DFT results

TiReS4 (P-6m2)
functional: PBE+D3(BJ)
ΔE_f: -0.9 eV per atom